Calculated properties

According to r2SCAN, Ti₄WBi₂ (space group I4/mcm) has an incompressibility of 77 GPa.